DFT results

Calculations on aluminum titanate (space group Pnnm) with MS2 yield an average electron effective mass of 2.13 m_0. With PBEsol, we obtain for Ga2BPAs2 (space group Imm2) (+3% biaxial strain in the (001) plane, other dimensions held) (remark: doubtful: the gap is so narrow that the bands may be inverted) an average electron effective mass of 0.29 m_0. Calculations on InGa5P6 (space group Pmm2) (sheared by +1.5% between the [100] and [010] axes) with PBEsol (remark: doubtful) yield an average electron effective mass of 0.19 m_0. With HSE06+D3(BJ), we obtain for C14H8Se2 (space group P21/c) (in the unit cell of C14H8S2) an average electron effective mass of 1.80 m_0. With revTPSS, we obtain for Ag3P11 (space group Cm) (at a pressure of 4.5 GPa) an average electron effective mass of 0.43 m_0. With rVV10, we obtain for C8H12O4 (space group P-1) (at a pressure of 2 GPa) (remark: doubtful) an average electron effective mass of 4.00 m_0. Calculations on Li2HgSiS3Se (space group Cc) with vdW-DF-C09 yield an average electron effective mass of 0.19 m_0. With r²SCAN+D3(BJ), we obtain for C4H16B5NO11 (space group P1) (biaxially strained by -1.5% in the (001) plane) an average electron effective mass of 0.71 m_0.